Calculated properties

At the r2SCAN+rVV10 level, triclinic C₁₆H₂₂N₈NiO₁₀ in P1̄ shows an electrons per atom (filled shells, Ni 3d) of 8.2, a band centre from the valence band top (filled shells, Ni 3d) of -1.06 eV, an electrons per atom (filled shells, C 2p) of 2.6, a band centre from the valence band top (filled shells, C 2p) of -4.96 eV, an electrons per atom (filled shells, O 2p) of 4.9 and a band centre from the valence band top (filled shells, O 2p) of -4.01 eV. At the r2SCAN meta-GGA level, rhombohedral Ba₃Ni₇Al₂ intermetallic in R3̄m shows an electrons per atom (filled shells, Ba 5p) of 5.9, a band centre from the Fermi level (filled shells, Ba 5p) of -13.57 eV, an electrons per atom (filled shells, Ni 3d) of 9.0, a band centre from the Fermi level (filled shells, Ni 3d) of -1.61 eV, an electrons per atom (filled shells, Al 3p) of 2.6 and a band centre from the Fermi level (filled shells, Al 3p) of -2.81 eV. According to r2SCAN meta-GGA, Nb5Cr4Al in P4/mmm has an electrons per atom (filled shells, Nb 4d) of 4.3, a band centre from the Fermi level (filled shells, Nb 4d) of -2.25 eV, an electrons per atom (filled shells, Cr 3d) of 5.1, a band centre from the Fermi level (filled shells, Cr 3d) of -1.59 eV, an electrons per atom (filled shells, Al 3p) of 2.2 and a band centre from the Fermi level (filled shells, Al 3p) of -3.09 eV. According to r2SCAN meta-GGA, tetragonal lanthanum iridium gallium arsenide (La₂Ir₄GaAs₃) in P4̄m2 has an electrons per atom (filled shells, As 4p) of 3.4 and a band centre from the Fermi level (filled shells, As 4p) of -4.99 eV. At the r2SCAN meta-GGA level, monoclinic Gd₅Po₂O₁₀Cl₃ in C2/m shows an electrons per atom (filled shells, Gd 5d) of 1.2, a band centre from the valence band top (filled shells, Gd 5d) of -2.30 eV, an electrons per atom (filled shells, Gd 4f) of 7.1, a band centre from the valence band top (filled shells, Gd 4f) of -2.29 eV, an electrons per atom (filled shells, Po 6p) of 1.8 and a band centre from the valence band top (filled shells, Po 6p) of -4.09 eV. According to r2SCAN meta-GGA, orthorhombic Cu₄Au₂Al intermetallic in Cmmm has an electrons per atom (filled shells, Cu 3d) of 9.8, a band centre from the Fermi level (filled shells, Cu 3d) of -3.07 eV, an electrons per atom (filled shells, Au 5d) of 9.7, a band centre from the Fermi level (filled shells, Au 5d) of -5.12 eV, an electrons per atom (filled shells, Al 3p) of 2.7 and a band centre from the Fermi level (filled shells, Al 3p) of -4.52 eV. According to r2SCAN+rVV10, monoclinic Sc₂SnPo₄ in C2/m has an electrons per atom (filled shells, Sc 3d) of 1.7, a band centre from the valence band top (filled shells, Sc 3d) of -2.33 eV, an electrons per atom (filled shells, Sn 5s) of 1.9, a band centre from the valence band top (filled shells, Sn 5s) of -6.49 eV, an electrons per atom (filled shells, Sn 5p) of 1.9 and a band centre from the valence band top (filled shells, Sn 5p) of -3.91 eV. At the r2SCAN+U level, Cu2Fe3Sb(PO4)6 in P1 shows an electrons per atom (filled shells, Cu 3d) of 9.2, a band centre from the valence band top (filled shells, Cu 3d) of -3.72 eV, an electrons per atom (filled shells, Fe 3d) of 5.6, a band centre from the valence band top (filled shells, Fe 3d) of -5.68 eV, an electrons per atom (filled shells, Sb 5s) of 0.7 and a band centre from the valence band top (filled shells, Sb 5s) of -10.51 eV. According to r2SCAN meta-GGA, AgGa4Al5 in C2/m has an electrons per atom (filled shells, Al 3p) of 2.0 and a band centre from the Fermi level (filled shells, Al 3p) of -4.67 eV. According to r2SCAN+rVV10, monoclinic thallium cerium sulfide (TlCe₄S₈) in C2/m has an electrons per atom (filled shells, Tl 6s) of 1.9, a band centre from the Fermi level (filled shells, Tl 6s) of -4.42 eV, an electrons per atom (filled shells, Tl 6p) of 0.9, an electrons per atom (filled shells, Ce 5d) of 2.0, an electrons per atom (filled shells, Ce 4f) of 1.0 and a band centre from the Fermi level (filled shells, Ce 4f) of -1.37 eV. According to r2SCAN meta-GGA, monoclinic gallium tin fluoride (GaSnF₄) in C2/m has an electrons per atom (filled shells, Ga 4s) of 0.8, a band centre from the valence band top (filled shells, Ga 4s) of -4.45 eV, an electrons per atom (filled shells, Ga 4p) of 0.9, a band centre from the valence band top (filled shells, Ga 4p) of -3.34 eV, an electrons per atom (filled shells, Sn 5s) of 1.7 and a band centre from the valence band top (filled shells, Sn 5s) of -3.15 eV. At the r2SCAN meta-GGA level, orthorhombic yttrium gallium arsenide (Y₂GaAs) in Cmcm shows an electrons per atom (filled shells, Y 4d) of 1.9, an electrons per atom (filled shells, Ga 4s) of 1.1, a band centre from the Fermi level (filled shells, Ga 4s) of -6.25 eV, an electrons per atom (filled shells, Ga 4p) of 2.4, a band centre from the Fermi level (filled shells, Ga 4p) of -1.87 eV and an electrons per atom (filled shells, As 4s) of 1.5. According to r2SCAN meta-GGA, tetragonal rubidium hafnium molybdenum nitride (Rb₂HfMoN₄) in I4̄ has an electrons per atom (filled shells, N 2p) of 4.2 and a band centre from the valence band top (filled shells, N 2p) of -2.10 eV. According to r2SCAN+U, rhombohedral lead cadmium neptunium oxide (PbCd₂NpO₆) in R3 has an electrons per atom (filled shells, Np 6d) of 1.7, a band centre from the valence band top (filled shells, Np 6d) of -3.79 eV, an electrons per atom (filled shells, Np 5f) of 3.6, a band centre from the valence band top (filled shells, Np 5f) of -1.76 eV, an electrons per atom (filled shells, O 2p) of 4.8 and a band centre from the valence band top (filled shells, O 2p) of -2.52 eV. At the r2SCAN meta-GGA level, monoclinic scandium palladium antimonide (ScPd₆Sb₂) in C2/m shows an electrons per atom (filled shells, Sb 5p) of 3.4 and a band centre from the Fermi level (filled shells, Sb 5p) of -4.46 eV. At the r2SCAN+rVV10 level, C10H8Br2Cl2N2Pt in P-1 shows an electrons per atom (filled shells, N 2p) of 3.4, a band centre from the valence band top (filled shells, N 2p) of -6.21 eV, an electrons per atom (filled shells, H 1s) of 0.7, a band centre from the valence band top (filled shells, H 1s) of -6.69 eV, an electrons per atom (filled shells, Pt 5d) of 8.5 and a band centre from the valence band top (filled shells, Pt 5d) of -1.78 eV. At the r2SCAN+rVV10 level, monoclinic RbCrGeSe₃ in P2₁/m shows an electrons per atom (filled shells, Ge 4p) of 2.3, an electrons per atom (filled shells, Se 4p) of 4.7 and a band centre from the valence band top (filled shells, Se 4p) of -3.08 eV. According to r2SCAN meta-GGA, tetragonal Ca₂Pt₃AgSn₄ intermetallic in P4̄m2 has an electrons per atom (filled shells, Sn 5p) of 3.0 and a band centre from the Fermi level (filled shells, Sn 5p) of -3.28 eV. According to r2SCAN meta-GGA, tetragonal LaNiPdSnSb in P4/nmm has an electrons per atom (filled shells, Sb 5s) of 1.5, a band centre from the Fermi level (filled shells, Sb 5s) of -10.04 eV, an electrons per atom (filled shells, Sb 5p) of 3.5 and a band centre from the Fermi level (filled shells, Sb 5p) of -3.42 eV. According to r2SCAN+rVV10, tetragonal silver bismuth selenide (AgBiSe₂) in I4₁/amd has an electrons per atom (filled shells, Ag 4d) of 9.9, a band centre from the valence band top (filled shells, Ag 4d) of -3.60 eV, an electrons per atom (filled shells, Bi 6s) of 1.9, a band centre from the valence band top (filled shells, Bi 6s) of -11.06 eV, an electrons per atom (filled shells, Bi 6p) of 2.3 and an electrons per atom (filled shells, Se 4p) of 4.7. At the r2SCAN meta-GGA level, rhombohedral Ba₁₂Ag₆Au intermetallic in R3̄ shows an electrons per atom (filled shells, Ba 5p) of 6.0, a band centre from the Fermi level (filled shells, Ba 5p) of -14.76 eV, an electrons per atom (filled shells, Ag 4d) of 9.9, a band centre from the Fermi level (filled shells, Ag 4d) of -5.13 eV, an electrons per atom (filled shells, Au 5d) of 9.8 and a band centre from the Fermi level (filled shells, Au 5d) of -5.15 eV. According to r2SCAN+rVV10, C15H13N5O in P-1 has an electrons per atom (filled shells, N 2p) of 3.3 and a band centre from the valence band top (filled shells, N 2p) of -4.40 eV. At the r2SCAN meta-GGA level, orthorhombic Ca₃MgAl intermetallic in Cmcm shows an electrons per atom (filled shells, Al 3p) of 3.6 and a band centre from the Fermi level (filled shells, Al 3p) of -1.20 eV. At the r2SCAN meta-GGA level, trigonal Ca₆N₃I₂Br in P3̄m1 shows an electrons per atom (filled shells, N 2p) of 4.9, a band centre from the valence band top (filled shells, N 2p) of -0.41 eV, an electrons per atom (filled shells, I 5p) of 5.7, a band centre from the valence band top (filled shells, I 5p) of -2.96 eV, an electrons per atom (filled shells, Br 4p) of 5.7 and a band centre from the valence band top (filled shells, Br 4p) of -3.99 eV. According to r2SCAN meta-GGA, cubic lanthanum palladium silicide (La₂Pd₂₁Si₆) in Fm3̄m has an electrons per atom (filled shells, Si 3p) of 2.8 and a band centre from the Fermi level (filled shells, Si 3p) of -4.37 eV. According to r2SCAN meta-GGA, tetragonal ZrRhPdGa intermetallic in I4̄m2 has an electrons per atom (filled shells, Ga 4s) of 1.2, a band centre from the Fermi level (filled shells, Ga 4s) of -7.29 eV, an electrons per atom (filled shells, Ga 4p) of 2.3 and a band centre from the Fermi level (filled shells, Ga 4p) of -3.49 eV. At the r2SCAN meta-GGA level, Fe2MoAl in Fm-3m shows an electrons per atom (filled shells, Fe 3d) of 6.8, a band centre from the Fermi level (filled shells, Fe 3d) of -2.57 eV, an electrons per atom (filled shells, Mo 4d) of 5.4, a band centre from the Fermi level (filled shells, Mo 4d) of -3.06 eV, an electrons per atom (filled shells, Al 3p) of 2.6 and a band centre from the Fermi level (filled shells, Al 3p) of -3.75 eV. According to r2SCAN meta-GGA, V6AlP in Pm-3 has an electrons per atom (filled shells, V 3d) of 4.0, a band centre from the Fermi level (filled shells, V 3d) of -1.49 eV, an electrons per atom (filled shells, Al 3p) of 2.6, a band centre from the Fermi level (filled shells, Al 3p) of -2.57 eV, an electrons per atom (filled shells, P 3p) of 3.8 and a band centre from the Fermi level (filled shells, P 3p) of -4.77 eV. According to r2SCAN+rVV10, triclinic C₁₃H₁₆N₂O₃ in P1̄ has an electrons per atom (filled shells, C 2p) of 2.8, a band centre from the valence band top (filled shells, C 2p) of -5.39 eV, an electrons per atom (filled shells, H 1s) of 0.6, a band centre from the valence band top (filled shells, H 1s) of -6.31 eV, an electrons per atom (filled shells, O 2p) of 4.8 and a band centre from the valence band top (filled shells, O 2p) of -4.21 eV. At the r2SCAN meta-GGA level, monoclinic Pt₂Cu₂ZnGa₂ intermetallic in C2/m shows an electrons per atom (filled shells, Pt 5d) of 9.1, a band centre from the Fermi level (filled shells, Pt 5d) of -3.87 eV, an electrons per atom (filled shells, Cu 3d) of 9.7, a band centre from the Fermi level (filled shells, Cu 3d) of -3.24 eV, an electrons per atom (filled shells, Zn 3d) of 10 and a band centre from the Fermi level (filled shells, Zn 3d) of -7.84 eV. At the r2SCAN meta-GGA level, tetragonal hafnium rhodium platinum boride (Hf₂Rh₄Pt₂B) in I4/mmm shows an electrons per atom (filled shells, B 2p) of 2.4 and a band centre from the Fermi level (filled shells, B 2p) of -5.48 eV. At the r2SCAN+rVV10 level, rhombohedral Y₂MnCo intermetallic in R3m shows an electrons per atom (filled shells, Y 4d) of 2.0, a band centre from the Fermi level (filled shells, Y 4d) of -1.52 eV, an electrons per atom (filled shells, Mn 3d) of 5.8, a band centre from the Fermi level (filled shells, Mn 3d) of -2.22 eV, an electrons per atom (filled shells, Co 3d) of 7.9 and a band centre from the Fermi level (filled shells, Co 3d) of -1.74 eV.